Calculated properties

r2SCAN meta-GGA run on V3Fe2 [C2/m] finished: V/N = 11.8 A^3/atom
r2SCAN meta-GGA run on V2NiAl2B2 [Cmmm] finished: V/N = 10.6 A^3/atom